Calculated properties

r2SCAN+rVV10 gives layer-ordered wurtzite AlN with Y on 8.33% of cation sites, all in every second (0001) cation layer (σ = 0, Al44Y4N48 supercell) (remark: not checked against measurements) a cell parameter a of 3.164 angstrom and a lattice parameter c of 5.027 angstrom.